## BN (F-43m), F on N's site, charge +2, no free-carrier scattering, 1e20 defects/cm³
HSE06 (partly with r²SCAN force constants) + T-matrix and Boltzmann transport results
remark: the same calculation in r2SCAN missed its lab check on dopants that give free carriers; the defect's scattering is probably a little low
κ_lat at 300 K with the defect modeled as a pure force-constant perturbation: 487 W/(m K)

## the gas-phase ion-pair formation e⁻ + TiH2F → TiH2⁺ (rearranged) + F⁻ + e⁻
r²SCAN-D4//ωB97X-D3(BJ) results
remark: not checked against measurements
thermochemical reaction threshold ΔE(0 K): 9.99 eV

## Pca2_1 ZrO₂ (011) slab in vacuum (8 cation layers), c as polar axis, N and F replacing O on the (+) and (−) surfaces respectively, 1 each per 38 Å² cell
PBEsol on r²SCAN+rVV10 geometries results
remark: not checked against measurements
specific surface energy (mean of both faces, relative to the crystal and free HF and NH3 and H2O at 0 K): 1.6 J/m²
energy relative to the bulk monoclinic (P21/c) phase and free HF and NH3 and H2O at 0 K: 522.4 meV per cation
ΔE_bulk of the parent phase relative to the m-phase (P21/c): 52.3 meV per cation
electron potential energy in vacuum outside the positive polar surface minus that outside the negative one: -0.04 eV

## gaseous Co(C2H4)2⁻, triplet, anion of: bis(ethylene)cobalt
r²SCAN-D4//ωB97X-D3(BJ) results
remark: the singlet is spin-contaminated, so the true gap is probably about twice this
electronic energy of the singlet state with respect to the triplet state: 0.20 eV

## amorphous In-Ga-Zn oxide (In:Ga:Zn = 5:1:3), O atom (neighbours Ga at 1.82 Å (which has 3 O), Zn at 2.01 Å (5 O), Zn at 2.02 Å (5 O), In at 2.40 Å (6 O); 2.68 Å from the defect) at an O vacancy (charge +1; the missing O was bonded to 2 In, 1 Ga and 1 Zn; nearest metals Ga at 1.8 Å, Zn at 2.0 Å, In at 2.5 Å, In at 3.0 Å and Ga at 3.5 Å)
HSE06 on r²SCAN geometries results
remark: a learned potential made the glass; this form is never the stable one in HSE06
spin-up minus spin-down s-electron count in the atomic PAW sphere: 0.003 electrons
α minus β p-electron population in the atom's PAW sphere: 0.053 electrons

## the aqueous oxidation of the Ga-As bond of Ga(OH)2(H2O)-AsH2 (a cluster model of GaAs) by H2O2, 2 further explicit waters, etchant at 1 mol/L, multistep oxidation
r²SCAN-D4/SMD//B3LYP-D4 results
remark: this method missed its lab check; includes the metal's uptake of water; the metal may hold too few waters
Gibbs free energy of the reactant complex relative to the separated reactants at 25 °C: -12.6 kJ/mol
Gibbs energy of the first transition state relative to the separated reactants (As-O forms, O-O breaks and 2 H transfers, 25 °C): 47.7 kJ/mol
Gibbs energy of the intermediate relative to the separated reactants (with the bond whole and no new group other than water on the metal after the oxidant has split, 25 °C): -284.2 kJ/mol
Gibbs energy of the second transition state relative to the separated reactants (Ga-O forms and Ga-As breaks, 25 °C): -268.2 kJ/mol
ΔG(separated reactants → product complex) at 25 °C: -316.1 kJ/mol

## clean (111) surface of copper in comparison with amorphous Ta₂O₅ bearing 4.7 OH per square nanometer, initial uptake of HfCl4 after the inhibitor acetylacetone (enol) (100 Pa; a full layer wherever it stays), 10 Pa precursor partial pressure
transition-state theory on optB88-vdW//r²SCAN+rVV10 (no better than guessing on published processes) results
remark: r2SCAN+rVV10 missed its lab check on sticking probabilities; first steps on ideal surfaces, not a film's selectivity; one patch of a glass that a learned potential made; the limits are for a further step that takes 1 s or no time; the slab has a lower form; this approach missed its lab check on selectivity; uptake on Cu(111) may be too high
lower estimate of log10 of the relative uptake rate, Cu(111) vs. Ta₂O₅, at T = 150 °C: -8.1
upper limit of the common logarithm of the uptake rate on Cu(111) divided by that on Ta₂O₅, 150 °C: 0.0

## gas-phase adduct of RhCl(PF₃)₂ with SiH₃N(CH₃)₂ preceding ligand exchange to Rh(N(CH₃)₂)(PF₃)₂ and SiH₃Cl, spin singlet
ωB97X-D3(BJ) results
Si–Cl distance (bond formed in the reaction): 3.06 Å
Mayer bond order of the new Si–Cl bond made by the reaction: 0.10

## amorphous 2:1:1 indium-gallium-zinc oxide, O atom (bonded to 3 In and 1 Zn; 2.79 Å from the defect) at interstitial H (charge -1; as a hydroxyl; nearest metals In at 2.4 Å, In at 2.6 Å, Zn at 2.6 Å, In at 2.6 Å and In at 3.3 Å)
LAK on r²SCAN geometries results
remark: such values missed their lab check; a learned potential made the glass; it may ionize in a larger cell; metals trap two of the electrons, and in HSE06 such forms are almost never as stable as charge +1
¹⁷O quadrupolar coupling constant C_Q: 3.66 MHz

## a-HfO₂ with a surface OH coverage of 6.7 per nm², reaction [C4H9S]* + Hf(NEtMe)4 → NEtMe* + [C4H9S]Hf(NEtMe)3 (Hf(NEtMe)4 = tetrakis(ethylmethylamido)hafnium) at a full inhibitor layer of butanethiol (bound by BuSH + OH* → C4H9S* + H2O; 3.3 per nm²), cell footprint 1.19 nm²
r²SCAN+rVV10 results
remark: not checked against measurements; from a constrained structure, not a true saddle; one patch of a glass that a learned potential made
ΔE_TS (vs. separated reactants): 0.18 eV
energy barrier with respect to the adsorbed state: 1.03 eV

## amorphous HfOF2, reaction HfCl2* + F* + HCl(g) → HfCl3* + HF(g) at a top Hf atom (originally bonded to 6 F), 1.39 nm² cell
rev-vdW-DF2//r²SCAN+rVV10 results
remark: not checked against measurements; one site of one small amorphous model
reaction energy for uptake of the ligand: 0.32 eV

## low-density a-InGaZnO₄ (ρ = 5.53 g/cm³), defectless
r²SCAN with semicore states results
remark: such values missed their lab check, which had only other elements; a learned potential made the glass
mean absolute C_Q(¹¹⁵In), avg. of 8 quenched samples: 224 MHz
mean absolute C_Q(¹¹⁵In), min. of 8 quenched samples: 205 MHz
¹¹⁵In NMR quadrupolar coupling C_Q (mean absolute value, maximum over 8 melt-quench models): 248 MHz
scatter (1σ) of the mean size of the quadrupole coupling C_Q of ¹¹⁵In (over 8 quenched samples): 14 MHz

## Ga₂O₃ in the amorphous phase, Ga atom (neighbours O at 1.87, 1.88, 2.09 and 2.10 Å; H at 1.62 Å; nearest metal Ga at 3.03 Å; 1.62 Å from the defect) at an O vacancy holding two H (charge 0; as two H on metals; the missing O was bonded to 3 Ga; nearest metals Ga at 1.8 Å, Ga at 1.8 Å, Ga at 2.5 Å, Ga at 3.1 Å and Ga at 3.5 Å)
LAK ΔSCF on r²SCAN geometries results
remark: not checked against measurements; a learned potential made the glass
Ga 2p core-level binding energy shift relative to the Ga average in the defect-free film: 0.64 eV

## pristine RuAl (110) facet, surface Ru atom (bonded to 6 Al and 4 Ru, and to Cl of the adsorbate; 0.2 Å above the adsorbate-free surface's top heavy atom; one of 4 alike) beside intact adsorbed HfCl4, adsorbed at an areal density of 1.00/nm²
PBEsol ΔSCF on r²SCAN+rVV10 geometries results
remark: its lab check passed, but had no case like this; its calibration, in a metal, may not carry over; at best metastable, as a reacted form is lower
Ru 3d5/2 XPS peak position on a Fermi-referenced binding-energy scale calibrated with one measured line: 278.88 eV

## perovskite SrHfO3 with 1 Al for Hf and 1 interstitial H in 8 formula units, lowest arrangement found, stress-free, space group P1, pseudocubic axes a ≤ b ≤ c
LDA results
remark: the same calculation in PBEsol on the r2SCAN+rVV10 structure missed its lab check
a-axis high-frequency permittivity ε_∞: 4.43
ε_∞ along b: 4.27
clamped-ion dielectric constant in the c direction: 4.41

## 4H-SiC (P63mc), B on C's site next to interstitial H, 4H polytype, charge -1, spin 1/2, on the quasi-cubic site of C, about Cs symmetry
PBEsol on HSE06 geometries results
remark: this charge is never the stable one
integrated spin density summed over all B sites: 0.07 electrons
integrated spin density summed over all C sites: 0.29 electrons
integrated spin density summed over all H sites: 0.12 electrons
integrated spin density summed over all Si sites: 0.53 electrons

## O-transfer step from adsorbed MoOF₃ to the Mo(321) surface, MoOF₃* → MoF₃* + O*
rev-vdW-DF2 results
remark: this method puts whole depositions too far uphill
Δ_rE for separately adsorbed species: -0.24 eV

## monoclinic ZrO₂, space group P21/c, with Sc on 6.25% and Mo on 3.12% of cation sites, σ = 0, single SQS configuration, Zr₂₉Sc₂MoO₆₄
r²SCAN+rVV10 results
lattice parameter β of the monoclinic cell: 99.2 °
crystal volume per cation-sublattice site: 34.82 Å3

## gas-phase dissociative ionization e⁻ + BMe(NMe2) → BMe + NMe2⁺ + 2 e⁻
B2GP-PLYP-D3(BJ)//ωB97X-D3(BJ) results
remark: not checked against measurements; a ground state's spin is unsure; the ion is taken intact, though it has a lower isomer
thermochemical reaction threshold ΔE(0 K): 13.03 eV

## CH₃CH₂CH₂CH₃* → CH₃CH₂CH₂CH₂* + H* on Co/Si-terminated CoSi(100)
rev-vdW-DF2 results
remark: this method missed its lab check; the barrier may be too low, as DFT didn't follow the whole path
energy barrier for the surface reaction from the adsorbed initial state: 0.77 eV
transition-state level on the energy profile, with the gas-phase reactant as zero: 0.21 eV

## (111) face of bare copper, ordered monolayer of the phosphonic acid C4H11O3P (R-PO(OH)2 → RPO3H* + ½ H2, R = butyl), 3.64 × 10¹⁴ molecules/cm², 1 per cell
optB88-vdW on rev-vdW-DF2 geometries results
remark: not checked against measurements
monolayer formation energy per molecule from the uncoated substrate and the vapor (negative values favorable): -1.79 eV

## the gas-phase dissociation GaCl2(NH3) → GaCl2 + NH3
PBE0-D3(BJ)//ωB97X-D3(BJ) results
remark: not checked against measurements
bond dissociation energy at 0 K: 0.93 eV

## β-Si3N4(0001) with 6.0 OH and 6.0 NH per nm², reaction O-H* + Ru(EtCp)(NC4H4) → O-Ru(EtCp)* + pyrrole (Ru(EtCp)(NC4H4) = (ethylcyclopentadienyl)(pyrrolyl)ruthenium), 1.50 nm² cell, gas at 10 Pa
transition-state theory on HSE06-D3(BJ)//r²SCAN+rVV10 results
remark: not checked against measurements; the slab has a lower form
Arrhenius activation energy for desorption of the gaseous product at 250 °C: 0.97 eV
log10(k_des/s⁻¹) of the gaseous product at 250 °C: 8.3

## Si₂H₆* → SiH₃SiH₂* + H* on O-precovered, Si-terminated tetragonal MoSi₂(112) (12.1 O/nm²), 1.24 nm² of surface per periodic cell
optB88-vdW//rev-vdW-DF2 results
remark: not checked against measurements; the surface itself rearranges; the layer has a lower arrangement that the search missed; may include a further rebuilding of the surface
Δ_rE for separately adsorbed species: -0.09 eV

## AlN(10-10), with one F on each top Al and one H on each top N, after adsorbing 2.2 HF per nm², simulation cell with a 0.93 nm² cross-section parallel to the surface
r²SCAN+rVV10 results
remark: a rebuilt layer, which a real surface needn't reach
mean QTAIM (Bader) atomic charge of added F bonded to 2 Al: -0.94 e
d_F-Al (avg.), added F bound to 2 Al: 1.810 Å

## hcp Ru(0001) / 1 atomic plane of rock-salt TiN(001) / hcp Ru(0001) junction, layers given from bottom to top, coincidence supercell of 16:11:16 surface cells, strain ≤ 2.1%, close-packed directions rotated by 4° then 4° from one crystal to the next
PBEsol + Landauer transport results
remark: the same calculation in r2SCAN missed its lab check on sharp joins of pure metals; an idealized interface; a layer is distorted or partly rebuilt; a lower structure may exist
specific resistance: 1.34 fΩ m²
average probability of electron reflection: 69.2 %
conductance per area from the Landauer formula: 0.5171 ×10¹⁵ S/m²

## homogeneous gas reaction in which IrF₆ and Al(CH₃)₃ swap ligands to yield Ir(CH₃)F₅ and Al(CH₃)₂F
CCSD(T)//ωB97X-D3(BJ) results
remark: not checked against measurements; strong spin-orbit coupling is left out
enthalpy of reaction at 298 K: -219.2 kJ/mol

## cyclo[C(CH₂CH₃)CH₂CH₂CH₂CH₂]* on Al/Ir-terminated IrAl(110)
rev-vdW-DF2 results
Bader charge on the adsorbate (net): -0.19 e
ΔΦ upon adsorption (1 adsorbate per 1.02 nm²): -0.70 eV
highest adsorbate normal-mode frequency (harmonic approximation): 3013 cm⁻¹

## gaseous [Zr(nPr)4]2
PBE0-D3(BJ) results
shortest Zr-C distance, centre to ligand: 2.238 Å
max. Zr-C bond length (central atom to ligand): 2.457 Å
IAO net atomic charge on the central zirconium atom: 1.32 e
QTAIM charge on the central Zr: 2.17 e
d(M···M), M = central atom: 3.151 Å

## amorphous indium-gallium oxide (2:1 In:Ga), Ga atom (bonded to 4 O; 3.48 Å from the defect) at an O vacancy (charge +2; the missing O was bonded to 1 In and 2 Ga; nearest metals Ga at 2.3 Å, Ga at 2.4 Å, In at 2.4 Å, Ga at 3.1 Å and Ga at 3.1 Å)
LAK on r²SCAN geometries results
remark: such values missed their lab check; a learned potential made the glass; the structure isn't a minimum in HSE06; includes a lasting rearrangement of the glass
C_Q (e²qQ/h) of ⁷¹Ga: 18.5 MHz

## electron-induced cleavage of a free Ta(SiH₃)F₄ molecule into neutral TaF₄, the SiH₃⁺ fragment ion and 2 outgoing electrons
PBE0-D3(BJ)//ωB97X-D3(BJ) results
remark: not checked against measurements
thermochemical reaction threshold ΔE(0 K): 10.50 eV

## Ir₂P (Fm3̄m)
PBEsol + Boltzmann transport results
remark: the same calculation in r2SCAN missed its lab check; the phonons aren't converged; the lattice has imaginary phonons at 295 K in one or more functionals
phonon-limited electrical resistivity at 295 K: 4.19 micro-ohm cm
phonon-limited electrical resistivity at 373 K: 5.43 micro-ohm cm
phonon-limited electrical resistivity at 673 K: 10.1 micro-ohm cm